Computed values

Q: What does r2SCAN meta-GGA give for Co2 H6 Li1 Nb1 (Fm-3m) (non-spin-polarized)?
A: The volume per atom is 6.7 Å³/atom.

Task: estimate the r2SCAN meta-GGA result for Ca2Ni3Si8 (Amm2).
Answer: formation energy from the elements -0.41 eV per atom